Simulation summary

FeTiO3 (Pnc2) was studied in r²SCAN+U, where its mass density equals 4.91 g/cm³ and its ΔE vs. competing phases equals 83 meV/atom. In experiments on FeTiO3 (R-3), the density is 4.72 g/cm³.
Cs4CuNi3O8 (#38) was studied in DFT (r2SCAN), where its mass density equals 4.27 g/cm³ and its atomisation energy per atom equals 3.98 eV per atom.
Tl4CaBr6 (P4/mnc) was studied in DD-r²SCANH with spin-orbit coupling, where its DD-r2SCANH minimum direct gap minus fundamental gap equals 0.00 eV.
Within DFT (r2SCAN), Ra3BiMn3N3 (#69) is found to have a maximum local magnetic moment of 3.55 μ_B, a μ0M of 0.00 T and a magnetic energy difference ΔE = E_other − EFM (lowest-energy other order) of -666 meV per magnetic atom.
CsLaF4 (#123) was studied in r²SCANh, where its theoretical minimum direct band gap equals 7.71 eV, its mass density equals 4.90 g/cm³ and its ΔE vs. competing phases equals 24 meV/atom.
Within DFT (r2SCAN), Fe2GaO4 (#227) is found to have a volume per atom of 10.5 Å^3/atom.
ordered SrTe0.2S0.8 (#166) was studied in DFT (r2SCAN), where its volume per atom equals 29.4 Å^3/atom.
Ba3Sr2Fe3O12 (#1) was studied in r²SCAN+U, where its volume per atom equals 14.2 Å^3/atom.
Within DFT (r2SCAN), LiSnN (#160) is found to have a mass density of 5.03 g/cm³, a ΔE vs. competing phases of 59 meV/atom and an atomisation energy per atom of 3.44 eV per atom.
ErCuGe (P63mc) was studied in DFT (r2SCAN) (remark: 4f moments left out), where its net spin moment equals 0.00 μB/atom.
Within a fit to the RPA's screening (on r²SCAN's bands), BiAlSe3 (#40) is found to have a range-separation parameter of the model dielectric function of 1.14 Å⁻¹.
ditungsten carbide (W2C) (#62) was studied in DFT (r2SCAN), where its heat of formation equals 0.01 eV per atom. In the lab, W2C (phase not stated) shows a formation enthalpy of -6.3 kcal/mol (298 K, combustion calorimetry).
Al2SbAsTe6 (#6) was studied in r²SCAN+D3, where its mass density equals 5.28 g/cm³.
Within r²SCAN+rVV10, Cs6PtSeI2 (#99) is found to have a theoretical minimum direct band gap of 1.58 eV.
Within DFT (r2SCAN), Ba2PmBiO6 (#12) is found to have a volume per atom of 16.5 Å^3/atom.
Cs2CuHgCl6 (#136) was studied in r²SCAN+rVV10, where its bulk elastic modulus equals 22 GPa.